DFT results

| formula | space group | system | functional | remark | result |
|---|---|---|---|---|---|
| periclase (magnesium oxide) | - | complex formed by a substitutional fluorine impurity at the oxygen site and a substitutional scandium impurity at the magnesium site, charge +1, spin 1/2, about C2v symmetry, nucleus: Sc with 5 O at 2.12 to 2.20 Å and 1 F at 2.26 Å, part of the defect and with the most spin | DD-PBE0 on HSE06 geometries | not checked against measurements; the sign means little, as η is near 1 | ⁴⁵Sc quadrupolar coupling constant CQ -13.5 MHz |
| Ni at the Σ3 (111)[1-10] symmetric tilt grain boundary in fcc Al | - | one solute atom per 0.83 nm² | r²SCAN | not checked against measurements; may depend on the cell's size | surface binding energy of the solute relative to a substitutional site in bulk Al, negative for binding, for the site inherited from the cleaved boundary 0.29 eV |
| amorphous In-Ga mixed oxide with a molar In-to-Ga ratio of 2:1 | - | In atom (bonded to 5 O and 1 H; to 5 O without the defect; 1.55 Å from the defect) at an O vacancy holding one H (charge +1; as H on metal; the missing O was bonded to 1 In and 2 Ga; nearest metals In at 1.6 Å, Ga at 1.9 Å, Ga at 3.2 Å, In at 3.2 Å and Ga at 3.3 Å) | r²SCAN | not checked against measurements; a learned potential made the glass; includes a lasting rearrangement of the glass; without the cell's charged background, about 0.2 eV higher per unit of positive charge; with the core hole its sign may differ | In 1s XPS binding energy shift (initial-state approximation) referenced to the mean of all In sites in the defect-free film 0.74 eV; initial-state In 1s core-level shift (CLS) from the same atom's binding energy in the pristine structure 0.36 eV |
| amorphous Ga-Zn oxide (Ga:Zn = 1:1) | - | O atom (bonded to 2 Ga and 1 Zn; 3.35 Å from the defect) at interstitial H (charge +1; as a hydroxyl; nearest metals Ga at 2.4 Å, Zn at 2.5 Å, Ga at 2.6 Å, Zn at 3.1 Å and Zn at 3.1 Å) | r²SCAN | such values missed their lab check; a learned potential made the glass; includes a lasting rearrangement of the glass | ¹⁷O quadrupole coupling C_Q (eQV_zz/h) 4.80 MHz; asymmetry parameter of the nuclear quadrupole interaction 0.32 |
| Si-H bond cleavage in SiH(CH3)2-H, a cluster model of H-rich SiC or SiCO, by aqueous OH⁻ | - | 3 extra explicit H2O, [etchant] = 1 M, associative pathway | LC-ωPBE-D3(BJ)/SMD//B3LYP-D4 | this method missed its lab check | G_rel of the reactant complex (RC) at 25 °C, with the infinitely separated reactants set to zero 28.9 kJ mol⁻¹; activation free energy from the separated reactants to the first transition state (Si–O bond formation) at 25 °C 79.2 kJ mol⁻¹; ΔG(INT1, adduct) at 25 °C relative to separated reactants 74.8 kJ mol⁻¹; ΔG‡(TS2) with respect to the separated reactants for Si–H bond scission at 25 °C 83.2 kJ mol⁻¹; Gibbs free energy of the second intermediate (bond cleaved, new group on the central atom) relative to the separated reactants at 25 °C 44.9 kJ mol⁻¹; Gibbs free energy of the product complex relative to the separated reactants at 25 °C -62.2 kJ mol⁻¹ |
| Al diffusion along the coincidence interface of Cu(111) with Ta-terminated trigonal Ta2N(0001) | - | coincidence-site match of 13:9 surface cells, θ = 13.9°, Ta2N strain -1.2%, -1.2% | r²SCAN | this method missed its lab check; an idealized interface | vacancy-mediated migration barrier of substitutional Al on Cu sites along [-101], as an Al–vacancy pair 1.31 eV; vacancy-mediated migration barrier of substitutional Al on Cu sites along [1-21], as an Al–vacancy pair 1.31 eV |
| SiH2I2(ads) → SiH2I(ads) + I(ads) over I-precovered (5.1 per nm²) Co/Si-terminated CoSi(100) | - | in-plane cell area 1.17 nm² | optB88-vdW//rev-vdW-DF2 | the same calculation in rev-vdW-DF2 missed its lab check on clean surfaces' barriers; the layer rearranges into a higher form than its reference, and a lower one may exist; the search may have missed a lower arrangement of the layer; only an estimate, as no saddle converged | activation energy of the reverse reaction from the separately adsorbed products 0.31 eV |
| Ga_Zn-doped Zn2SnO4 (P4122) at 12.5% site fraction, 3.1×10²¹ Ga/cm³ | - | r2SCAN cell dimensions of the dopant-free crystal, periodic neutral dopants on 6-coordinate sites with O ligands, local point group 2, spin-orbit effects excluded | r²SCAN | the same calculation in HSE06 missed its lab check; another form is close in energy, and other methods may prefer it | electron optical mass parallel to c for the rigid-band host at equal carrier concentration 0.580 m0; in-plane (⊥ c) electron optical mass for the rigid-band host at equal carrier concentration 0.596 m0 |
| amorphous As2Se3 | - | one CH4 molecule, at one cell's bottleneck, centred 1.76 Å from the nearest atom of the undisturbed glass, closest contact H to As 2.49 Å | rev-vdW-DF2 on r2SCAN+rVV10 geometries | not checked against measurements; a learned potential made the glass; one of the path's saddles is unconfirmed, so the barrier may be too low; a lower path may be missing | permeation activation energy EP (maximum along the most favorable pathway through the glass, measured from the free gas) 0.89 eV; diffusion energy barrier ΔE_diff (top of the easiest pathway through the glass, with the lowest-energy site as zero) 0.91 eV |
| first intermediate in the aqueous cleavage of the Si-O bond of Si(NH2)2(OH)-OSiH3 (a cluster model of silicon oxynitride) by HF with H3PO4 | - | 3 further explicit waters, etchant at 1 mol/L, its parts already together, associative path; at this point: adduct | B3LYP-D4/C-PCM | - | internuclear distance of the scissile Si–O bond to the leaving group 1.650 Å; Si–F bond distance (new bond) 1.725 Å; ∠(new ligand–central atom–leaving group) 93 ° |
| first transition state for In-N bond cleavage by HF with H3O⁺ in the InN cluster model InCl2(H2O)-NHIn(OH)2(H2O) in water | - | 3 further explicit waters, etchant at 1 mol/L, its parts already together, a path on which the metal first binds the new group; at this point: In-F forms | B3LYP-D4/C-PCM | - | internuclear distance of the scissile In–N bond to the leaving group 2.161 Å; magnitude of the unstable-mode frequency 89 cm^-1; incipient In–F bond length 2.734 Å; angle of the bond being formed to the leaving-group bond 75 ° |
| hexagonal niobium disilicide | P6222 | freestanding NW (wire axis ∥ [0001], D = 1.01 nm), 36-atom Nb12Si24 repeat unit | RPBE on rescaled r2SCAN geometries | partly reconstructed from the ideal cut; functionals differ widely on its moments; its moments gain little, and may vanish with more k-points | max. site magnetic moment 0.00 Bohr magnetons |
| amorphous Ga2O3 | - | O atom (bonded to 3 Ga at 1.82 to 2.16 Å), defect-free, quenched sample 5 | r²SCAN | such values missed their lab check; a learned potential made the glass | ¹⁷O quadrupole coupling C_Q (eQV_zz/h) -4.90 MHz; asymmetry parameter of the nuclear quadrupole interaction 0.77 |
| elementary step MoO2F2* → MoO2F* + F* on Al-covered Mo(110) with 14.3 preadsorbed Al atoms per nm² | - | in-plane cell area 1.12 nm² | harmonic transition-state theory on optB88-vdW//rev-vdW-DF2 | the same calculation in rev-vdW-DF2 missed its lab check on clean surfaces' barriers; may be too fast, as any rise to the separated fragments isn't counted | log10 of the fraction of gas-phase collisions with the surface that lead to reaction at 300 °C 0.0 |
| cubic aluminum phosphide(100) surface | F-43m | 19.2 Å thick slab, stepped cleavage, 5.47 × 5.47 Å surface cell, Al atom 1.46 Å below the topmost atom | r²SCAN | may depend on the slab's thickness | net Bader charge 2.09 e; closest Al-P contact 2.381 Å |
| Al on Sn's site in free-standing monolayer SnO | - | - | r2SCAN+rVV10+SOC | the same atoms are lower as another defect; such values missed their lab check | E(0/−1) - E_VBM 2.62 eV; E_CBM - E(0/−1) 0.78 eV; vacuum-aligned ε(0/-1) -3.24 eV |
| one C atom on free-standing graphene with a four-atom hole (one C and its three neighbours) | - | - | r2SCAN+rVV10 | not checked against measurements; roughly relaxed, and needn't be a minimum or a saddle | constrained energy at the widest channel's bottleneck relative to the free atom -2.61 eV |
| In-Ga-Zn oxide (amorphous, 2:3:1 metal atomic ratio) | - | H atom (of a hydroxyl; nearest O at 0.977 and 2.03 Å; its O has In at 2.11 Å (which has 5 O), In at 2.46 Å (6 O), In at 2.51 Å (5 O)) at interstitial H (charge -1; as a hydroxyl; nearest metals In at 2.6 Å, Ga at 2.8 Å, In at 2.9 Å, Ga at 3.0 Å and In at 3.1 Å) | LAK on r2SCAN geometries | such values missed their lab check, which had only other elements; a learned potential made the glass; metals trap two of the electrons, and in HSE06 such forms are almost never as stable as charge +1; includes a lasting rearrangement of the glass | ²H C_Q 0.261 MHz; asymmetry parameter of the nuclear quadrupole interaction 0.06 |
| sinoite (disilicon dinitride oxide) | - | substitutional titanium impurity at the silicon site, spin magnetic moments of 2 and 1 μB in charge states -2 and -3, respectively, metastable in charge state -2 | DD-r2SCAN | one charge is never the lowest (negative U); such barriers missed their lab check, and real ones can be far lower | classical thermal barrier for electron capture from the 1D configuration-coordinate model, starting charge state -2 0.61 eV; Marcus barrier height for electron trapping at the defect with charge -2 0.71 eV |
| second transition state in the aqueous cleavage of the Si-O bond of Si(C6H5)(OH)2-OSiH3 (a cluster model of a low-k film or a silane's monolayer) by OH⁻ | - | 3 further explicit waters, etchant at 1 mol/L, associative path; at this point: Si-O breaks | ωB97M-V/SMD//B3LYP-D4 | - | Si(central)–O(leaving) Wiberg index 0.22; IAO net charge q(Si) of the central atom 1.78 e; charge of the departing O atom in the intrinsic atomic orbital basis -1.05 e |
| In_Zn-doped Zn2SnO4 (P4122) at 12.5% site fraction, 3.1×10²¹ In/cm³ | - | r2SCAN cell dimensions of the dopant-free crystal, periodic neutral dopants on 4-coordinate sites with O ligands, local point group 2, spin-orbit effects excluded | r²SCAN | not checked against measurements; another form is close in energy, and other methods may prefer it; the Fermi level is uncertain | Fermi energy EF above the conduction-band minimum (CBM) 1.899 eV |
| Si on the Hf sublattice at the (100) twin boundary of monoclinic HfO2 | - | most stable site, charge 0, one solute atom per 1.10 nm² | r²SCAN | - | d_min(Si-O) at the Si solute 1.64 Å; Bader charge on the Si solute atom 3.28 e; Voronoi polyhedral volume of the Si solute atom 7.5 Å3 |
| 4H-SiC | P63mc | vanadium (V, which isn't a vacancy) on Si's site next to a vacancy of Si, 4H polytype, charge -2, spin 1/2, on the hexagonal site of Si and the quasi-cubic site of Si, about C1 symmetry, nucleus: C with 3 Si at 1.82 to 1.83 Å, with the most spin | PBEsol on HSE06 geometries | the ground state is unsure | isotropic ¹³C hyperfine coupling constant 81.1 MHz; dipolar part of the ¹³C hyperfine interaction, (A∥ − A_iso)/2 41.4 MHz; spin density integrated over the atom's Voronoi cell 0.473 electrons |
| wurtzite ZnO | P63mc | Pd on Zn's site, charge +1, spin 3/2, about C3v symmetry, nucleus: Zn with 4 O at 1.95 to 2.02 Å, 3.24 Å from the atom with the most spin, mean of 3 alike | r2SCAN on HSE06 geometries | - | quadrupole coupling constant of ⁶⁷Zn 12.4 MHz; spin density integrated over the atom's Voronoi cell 0.005 electrons |